Crystal & Symmetry & Theory & Result \\
\hline
trigonal rubidium hexafluoroplatinate(IV) & P-3m1, no. 164 & r2SCAN & nearest neighbours (Pt–F) 1.95 Å; nearest neighbours (Rb–F) 2.95 Å \\
SrYIrO6 & P-31c & r2SCAN & nearest neighbours (Ir–O) 1.90 Å; nearest neighbours (Y–O) 2.24 Å; nearest neighbours (Sr–O) 2.52 Å \\
Sr2CoPN & P21/m & r2SCAN & nearest neighbours (Co–N) 1.76 Å; nearest neighbours (Co–P) 2.28 Å; nearest neighbours (Sr–N) 2.55 Å \\
monoclinic RhCa3C4 & C2/m, no. 12 & r2SCAN & nearest neighbours (C–C) 1.29 Å; nearest neighbours (Rh–C) 2.00 Å; nearest neighbours (Ca–C) 2.51 Å; nearest neighbours (Ca–Rh) 2.76 Å \\
cubic Co4ZrSc & F-43m, no. 216 & r2SCAN & nearest neighbours (Co–Co) 2.44 Å; nearest neighbours (Sc–Co) 2.86 Å; nearest neighbours (Zr–Co) 2.86 Å \\
Sm6IO12 & R-3 & r2SCAN & nearest neighbours (I–O) 2.03 Å; nearest neighbours (Sm–O) 2.27 Å \\
tetragonal PtAc2N2 & I4/mmm, no. 139 & r2SCAN & nearest neighbours (Pt–N) 2.13 Å; nearest neighbours (Ac–N) 2.47 Å \\
Na2Ti(PO4)2 & P-3 & r2SCAN & nearest neighbours (P–O) 1.50 Å; nearest neighbours (Ti–O) 1.95 Å; nearest neighbours (Na–O) 2.22 Å \\
orthorhombic Pd5SrGe2 & Immm, no. 71 & r2SCAN & nearest neighbours (Pd–Ge) 2.43 Å; nearest neighbours (Sr–Ge) 3.26 Å \\
NaLiRuF6 & C2/c & r2SCAN & nearest neighbours (Ru–F) 1.90 Å; nearest neighbours (Li–F) 1.99 Å; nearest neighbours (Na–F) 2.28 Å \\
monoclinic C9H14Cl6N2O4 & P2_1, no. 4 & r2SCAN+rVV10 & nearest neighbours (H–N) 1.04 Å; nearest neighbours (C–H) 1.09 Å; nearest neighbours (C–O) 1.24 Å; nearest neighbours (C–C) 1.51 Å; nearest neighbours (C–Cl) 1.77 Å \\
rhombohedral MoNpLi2O6 & R3, no. 146 & r2SCAN & nearest neighbours (Mo–O) 1.86 Å; nearest neighbours (Li–O) 1.95 Å; nearest neighbours (Np–O) 2.16 Å \\
YbNp(PO4)2 & C2 & r2SCAN & nearest neighbours (P–O) 1.53 Å; nearest neighbours (Yb–O) 2.33 Å; nearest neighbours (Np–O) 2.42 Å \\
hexagonal Tl3Tm5 & P6_3/mcm, no. 193 & r2SCAN & nearest neighbours (Tm–Tl) 3.09 Å \\
Tl4SbBr7 & C2/m & r2SCAN+rVV10 & nearest neighbours (Sb–Br) 2.75 Å; nearest neighbours (Tl–Br) 3.15 Å \\
monoclinic LuICl2 & C2/m, no. 12 & r2SCAN+rVV10 & nearest neighbours (Lu–Cl) 2.58 Å; nearest neighbours (Lu–I) 2.96 Å \\
C6H6ClNO2S & Cc & r2SCAN+rVV10 & nearest neighbours (H–N) 1.02 Å; nearest neighbours (C–H) 1.08 Å; nearest neighbours (C–C) 1.39 Å; nearest neighbours (O–S) 1.44 Å; nearest neighbours (C–Cl) 1.73 Å \\
orthorhombic WTi & Pbcm, no. 57 & r2SCAN & nearest neighbours (W–W) 2.64 Å; nearest neighbours (Ti–W) 2.71 Å \\
monoclinic ordered TlSr0.5Ca0.5F3 & P2_1/c, no. 14 & r2SCAN & nearest neighbours (Ca–F) 2.25 Å; nearest neighbours (Sr–F) 2.40 Å; nearest neighbours (Tl–F) 2.76 Å \\
monoclinic PaCeSr2As4 & P2/m, no. 10 & r2SCAN+rVV10 & nearest neighbours (Pa–As) 2.84 Å; nearest neighbours (Ce–As) 3.00 Å; nearest neighbours (Sr–As) 3.11 Å \\
Co3Pt & Pm-3m & r2SCAN & nearest neighbours (Co–Co) 2.58 Å; nearest neighbours (Co–Pt) 2.58 Å \\
rhombohedral Ti3CrSe6 & R-3, no. 148 & r2SCAN & nearest neighbours (Ti–Se) 2.55 Å; nearest neighbours (Cr–Se) 2.58 Å \\
monoclinic sodium heptafluoroniobate & C2/c, no. 15 & r2SCAN & nearest neighbours (Nb–F) 1.94 Å; nearest neighbours (Na–F) 2.28 Å \\
monoclinic NaP2 & C2/m, no. 12 & r2SCAN & nearest neighbours (P–P) 2.20 Å; nearest neighbours (Na–P) 2.95 Å \\